DFT results

Q: What does PBE give for Nb substituting for Ti in TiTaSi4 (space group F222) (1 in 6)?
A: The a-axis length is 4.815 Å, the lattice parameter b is 8.354 Å, the c lattice constant is 8.637 Å, the average nearest-neighbor distance at the 14-coordinate dopant site is 2.871 Å and the relative variation of the volume per atom is 0.339 %.

Task: estimate the r²SCAN result for the Al_Si defect (site 4 of 5) in Ta₂W₂Ge₃Si₅ (space group Pm, monoclinic) (20% Al doping).
Answer: a-axis length 4.705 Å, lattice parameter b 4.649 Å, c lattice constant 8.097 Å, average nearest-neighbor distance at the 10-coordinate dopant site 2.715 Å and relative variation of the volume per atom 1.489 %

Task: estimate the LDA result for TaNbN2 (space group Imm2).
Answer: a-axis length 2.863 Å, lattice parameter b 2.863 Å, c lattice constant 10.14 Å, volumetric mass density 12.06 g/cc, nearest-neighbor distance averaged over all atoms 2.188 Å and min. internuclear distance 2.183 Å

Task: estimate the PBEsol result for MgZnO2 (space group P3m1).
Answer: a-axis length 3.267 Å and c lattice constant 5.131 Å

Task: estimate the PBEsol result for Ga substituting for Mg (site 5 of 5) in CaMg5Te6 (space group Cm) (10% Ga).
Answer: a-axis length 24.40 Å, lattice parameter b 4.632 Å, c lattice constant 7.401 Å, average nearest-neighbor distance at the 4-coordinate dopant site 2.820 Å and relative variation of the volume per atom -0.003 %

Task: estimate the PBEsol result for the Si_As defect (site 2 of 6) in InGa₅As₆ (space group Pm, monoclinic) (1/24 substitution).
Answer: a-axis length 7.018 Å, lattice parameter b 4.041 Å, c lattice constant 9.928 Å, average nearest-neighbor distance at the 4-coordinate dopant site 2.388 Å and relative variation of the volume per atom -0.196 %

Task: estimate the PBEsol result for niobium phosphide (space group I4₁md, tetragonal).
Answer: a-axis length 3.319 Å, c lattice constant 11.28 Å, volumetric mass density 6.623 g/cc, nearest-neighbor distance averaged over all atoms 2.517 Å and mean P–neighbor distance (6 nearest neighbors) 2.521 Å
Measurements on NbP (I41md) find a = 3.33, c = 11.38 Å (NbAs type) and a density of 6.5 g/cm³ (tetragonal, 298 K).

Q: What does r²SCAN give for the Ga_Si defect (site 1 of 2) in MgZnSi₂As₄ (space group I4̄, tetragonal) (12.5% Ga doping)?
A: The a-axis length is 5.712 Å, the c lattice constant is 11.08 Å, the average nearest-neighbor distance at the 4-coordinate dopant site is 2.441 Å and the relative variation of the volume per atom is 0.675 %.